Calculated properties

At the G0W0@ωB97X-D3(BJ)//ωB97X-D3(BJ) level, gaseous Si(vinyl)F (name: fluoro(vinyl)silicon) shows a binding energy of occupied level 1 (counted from the highest, with levels of like energy grouped) of 9.3 eV, a binding energy of occupied level 2 (counted from the highest, with levels of like energy grouped) of 11.1 eV, a binding energy of occupied level 3 (counted from the highest, with levels of like energy grouped) of 13.1 eV, a binding energy of occupied level 4 (counted from the highest, with levels of like energy grouped) of 14.5 eV, a binding energy of occupied level 5 (counted from the highest, with levels of like energy grouped) of 15.5 eV and a binding energy of occupied level 6 (counted from the highest, with levels of like energy grouped) of 15.7 eV.

According to PBEsol at r2SCAN's lattice, the H–Al complex (H_i–Al_Mg) in rock-salt magnesium monoxide (charge 0, Cs symmetry, local vibrational mode: the highest of 4) has a harmonic wavenumber (78-site cell, one k-point) of 1789 cm-1.

At the rev-vdW-DF2 level, the reaction Ni(CH2CHCH2)2* → Ni(CH2CHCH2)* + CH2CHCH2* on Al-terminated Ni2Al3(10-11) (remark: this method missed its lab check) shows an activation barrier from the adsorbed reactant of 0.23 eV and an energy of the transition state relative to the gas-phase reactant of -3.10 eV.

According to DFT-HSE06, Hf on Mo's site beside O on S's site in free-standing monolayer 2H-MoS2 (remark: such sites, shapes and spins missed their lab check) has a Bader charge of the O atom (charge -2) of -1.16 e.

At the DFT-r2SCAN level, Sn diffusion along the coincidence interface of Rh(111) with O-terminated α-quartz SiO2(0001) (matched at 13:4 surface cells, rotated by 13.9°, SiO2 strained by -1.5% and -1.5%) (remark: this method missed its lab check; an idealized interface) shows an energy of the substitutional Sn above the most stable state of Sn there of 0.00 eV and an energy of the pair of substitutional Sn and a vacancy on Rh sites above the most stable state of Sn there of 0.29 eV.

According to DFT (LDA), polar o-phase (Pca21) HfO2 containing uncompensated O vacancies at a site concentration of 3.12% (lattice-matched to the (001) plane of the polar phase at -2% biaxial strain, in its own lowest-energy orientation, Hf32O62 supercell) (remark: not checked against measurements) has an energy relative to the polar Pca21 film of -19.9 meV per formula unit.

At the r2SCAN+rVV10//rev-vdW-DF2 level, Co(acac)2 adsorbed on Si-terminated CoSi2(111) precovered with 4.0 CH3 per nm² (1.49 nm² cell, acac: acetylacetonate) (remark: the same calculation in rev-vdW-DF2 missed its lab check on clean surfaces; the surface itself rearranges; may be bound too weakly, as this method favours another spin) shows an adsorption energy (negative if bound) of -1.88 eV.

According to r2SCAN+rVV10, W replacing Hf near the interface of amorphous HfO2 on a single WSe2 layer (5.9 Å deep in the a-HfO2 layer measured from interface 1, bonded to 7 O) (remark: one site in one model; shallow levels aren't counted) has a stable charge with the Fermi level at the VBM of monolayer WSe2 of 2 e and a stable charge with the Fermi level at the CBM of monolayer WSe2 of 0.00 e.

According to DFT-HSE06, an O vacancy near the interface of GeO2 on Ge(111) (0.6 Å into the amorphous GeO2 from interface 1, at a site bonded to 2 Ge) (remark: one site in one model) has a net spin moment (charge state -1) of 1 μB, a shortest distance across the vacancy, Ge-Ge (charge state -1) of 2.63 Å and a largest Hirshfeld spin of one atom, on Ge (charge state -1) of 0.19 μB.

According to r2SCAN on r2SCAN+rVV10 geometries, reacted B2H6 (split into 2 × BH2 (on Ta) and 2 × H (on Ta)) on bare Ta(110) slab (surface coverage 0.81 nm⁻²) (remark: other products may be lower) has a work function with the adsorbate of 4.86 eV.

At the RPBE//r2SCAN+rVV10 level, the reaction O-H* + GaBr3 → O-GaBr2* + HBr (first ligand exchange) on hydroxylated β-Ga2O3(010) surface (5.8 terminal OH nm⁻², 5.8 bridging OH nm⁻²) (1.37 nm² surface cell) (remark: r2SCAN+rVV10 missed its lab check on barriers; a lower path may exist; the path ends above the lowest product, and the step's own rise may be far lower; the saddle may be that of another motion) shows an overall barrier (largest rise from any state to a later one, desorption included) of 0.75 eV.

At the r2SCAN on HSE06 geometries level, the Te–In complex (Te_Si–In_Si) in elemental silicon-I (charge 0, spin 1/2, about C3v symmetry, nucleus: Si with 4 Si at 2.35 to 2.36 Å, 3.63 Å from the atom with the most spin, mean of 6 alike) (remark: the cell is far too small for this state; the isotropic part lacks core polarization) shows an isotropic ²⁹Si hyperfine coupling a of -11.1 MHz and an axial ²⁹Si hyperfine coupling b (A∥ = a + 2b) of -0.58 MHz.

According to DFT-HSE06, substitutional N on an O site near the amorphous Al2O3/amorphous InGaZnO4 interface (distance to interface 2 = 0.6 Å, in a-InGaZnO4, nearest neighbors 1 × Al, 1 × Ga, 1 × In) (remark: one site in one model; its depth differs with its charge) has a net spin moment (charge state +5) of 0.00 μB, a length of the N atom's shortest bond, to O (charge state +5) of 1.210 Å and an intrinsic atomic orbital (IAO) charge of the N atom (charge state +5) of 0.33 e.

At the r2SCAN+rVV10 level, the reaction P=O + H2 → P(H)-OH of one molecule with one P=O bond in PSG with a 1:8 P:Si atomic ratio (modeled as Si32P4O74) (at one 1.45 Å bond picked for a low transition state, with the attacked P bonded to 4 O, and the double bond's O to 1 P, in the product) (remark: the glass is a bond-switching model) shows a Bader charge of the attacked P of 3.54 e, a Bader charge of the double bond's O of -1.42 e, a Bader charge of the molecule's attacking H of -0.47 e and a Bader charge of the transferred H of 0.68 e.

At the DFT-r2SCAN level, an O atom (of a hydroxyl; neighbours Ga at 1.92 Å (which has 4 O), Zn at 2.21 Å (3 O), In at 2.23 Å (6 O); H at 1.007 Å; 1.01 Å from the defect) at interstitial H (charge -1; as a hydroxyl; nearest metals Ga at 2.3 Å, Zn at 2.6 Å, In at 2.7 Å, Ga at 2.8 Å and In at 2.8 Å) in amorphous phase of In-Ga-Zn-O with 3:1:2 cation stoichiometry (remark: not checked against measurements; a learned potential made the glass; it may ionize in a larger cell; metals trap two of the electrons, and in HSE06 such forms are almost never as stable as charge +1; without the cell's charged background, about 0.2 eV higher per unit of positive charge; with the core hole its sign may differ) shows an initial-state O 1s binding-energy shift (relative to its element's mean in the defect-free film) of 1.12 eV and an initial-state O 1s binding-energy shift (relative to the same atom without the defect) of 1.23 eV.

According to PBE0-D3(BJ)//ωB97X-D3(BJ), the gas-phase ligand-exchange reaction CoCl2 + AlH(CH3)2 → CoHCl + Al(CH3)2Cl (remark: not checked against measurements) has a reaction enthalpy at 298 K of -18.8 kJ/mol.

According to r2SCAN+rVV10, a surface Ru atom (bonded to O and 9 Ru, and to O of the adsorbate; 1.1 Å below the adsorbate-free surface's top heavy atom) beside intact adsorbed 2,2,6,6-tetramethyl-3,5-heptanedione (enol) on Ru(0001)-(2×2) with 0.25 ML of O in hcp sites (surface coverage 0.57 nm⁻²) has a bond length Ru-O of 2.03 Å, a shortest bond length Ru-Ru of 2.56 Å, a longest bond length Ru-Ru of 2.89 Å and a bond length Ru-O (to the adsorbate) of 2.48 Å.

According to DFT-r2SCAN, Ag-segregated Cu(111)/Mo(110) coincidence interface (substitution at the most compressed Cu site, one solute atom every 1.11 nm², surface cells coinciding 10:8, rotation angle 5.3°, Mo strained 0.3%/-1.7%) (remark: not checked against measurements; an idealized interface, with no sites tried inside the Mo) has a segregation energy from a substitutional site in bulk Cu (negative if bound) of -0.01 eV.

According to r2SCAN-D4/SMD//B3LYP-D4 with no outer waters, the aqueous conversion of [ScCl(H2O)5]²⁺ (octahedral, singlet) to [ScCl(H2O)7]²⁺ (square antiprismatic, singlet) (balanced with H2O(l)) (remark: not checked against measurements) has a standard Gibbs energy change at 25 °C of 15.1 kJ/mol.

According to PBEsol on HSE06 geometries, the Li–C complex (Li_Al–C_N) in wurtzite aluminium nitride (P63mc) (charge -2, spin 1/2, about C3v symmetry, nucleus: Al with 4 N at 1.87 to 1.90 Å, 4.25 Å from the atom with the most spin, mean of 6 alike) (remark: the isotropic part lacks core polarization) has an isotropic ²⁷Al hyperfine coupling a of 1.55 MHz and an axial ²⁷Al hyperfine coupling b (A∥ = a + 2b) of 0.45 MHz.

According to DFT-r2SCAN, a Ga atom (bonded to 4 O; 3.36 Å from the defect) at interstitial H (charge -1; as H on metal; nearest metals Ga at 1.7 Å, Zn at 1.7 Å, Ga at 2.4 Å, In at 2.9 Å and In at 2.9 Å) in amorphous phase of In-Ga-Zn-O with 3:2:1 cation stoichiometry (remark: not checked against measurements; a learned potential made the glass; usually not the lowest form at this charge; without the cell's charged background, about 0.2 eV higher per unit of positive charge; with the core hole its sign may differ) has an initial-state Ga 1s binding-energy shift (relative to its element's mean in the defect-free film) of -0.10 eV and an initial-state Ga 1s binding-energy shift (relative to the same atom without the defect) of -0.17 eV.

According to HISS, the vacancy–Cu complex (V_O–Cu_Zn) in zincite (zinc monoxide) (μ_tot(q = +2) = 1 μB, μ_tot(q = +1) = 0 μB) (remark: from an extrapolated curve; such barriers missed their lab check, and real ones can be far lower) has a classical capture barrier from the configuration-coordinate curves (hole capture at charge +1) of 0.29 eV.

At the PBEsol on HSE06 geometries level, the Be–As complex (Be_Si–As_Si) in 4H-carborundum (4H polytype, charge 0, spin 1/2, on the hexagonal site of Si and the quasi-cubic site of Si, about C1 symmetry, nucleus: Si with 4 C at 1.86 to 1.90 Å, 1.86 Å from the atom with the most spin, the 3rd highest in isotropic coupling's size of 3 such) shows a net spin on the atom (in its Voronoi cell) of 0.007 electrons.

At the G0W0@ωB97X-D3(BJ)//ωB97X-D3(BJ) level, gaseous CuCp2 (name: bis(cyclopentadienyl)copper) (remark: not checked against measurements) shows a binding energy of occupied level 13 (counted from the highest, with levels of like energy grouped) of 12.9 eV, a binding energy of occupied level 14 (counted from the highest, with levels of like energy grouped) of 12.9 eV, a binding energy of occupied level 15 (counted from the highest, with levels of like energy grouped) of 12.9 eV, a binding energy of occupied level 16 (counted from the highest, with levels of like energy grouped) of 12.9 eV, a binding energy of occupied level 17 (counted from the highest, with levels of like energy grouped) of 13.2 eV and a binding energy of occupied level 18 (counted from the highest, with levels of like energy grouped) of 13.4 eV.